DFT results

## LiVPtZn (F-43m, No. 216)
optB88-vdW results
volume: 13.7 Å³ per atom

## Pd8InSn2 (C2/m, No. 12)
HSE06 results
volume: 16.4 Å³ per atom